Q: What does r2SCAN give for GaSb (dopant: Zn, doping density: 10^18.87/cm³, growth: 400 °C at anion share 0.5)?
A: The decimal logarithm of the hole number density per cubic centimetre is 18.87, the decimal logarithm of the solubility in atoms per cubic centimetre is 20.52 and the supersaturation of the dopant is -0.642 eV.